O_As near the Al2O3/As-terminated In0.5Ga0.5As(001) interface, interface 1 (Al2O3 on the upper As-terminated In0.5Ga0.5As(001) face), 4.4 Å into the In0.5Ga0.5As / HSE (remark: one site in one model; shallow levels aren't counted; includes a wider rearrangement of the stack) / equilibrium trap charge state with the Fermi level at Ev of In0.5Ga0.5As: 1 e / stable charge q at the In0.5Ga0.5As conduction-band edge Fermi level position: -1 e